Simulation summary

N2H4* → NH2NH* + H* on Mo(321) precovered with 3.0 (CH3)3CN/nm², surface cell area 1.67 nm² / rev-vdW-DF2 (remark: this method missed its lab check on clean surfaces' barriers; the layer rearranges into a lower form than its reference; the layer has a lower arrangement that the search missed; the search may have missed a lower arrangement of the layer) / reverse activation barrier from the separately adsorbed products 1.72 eV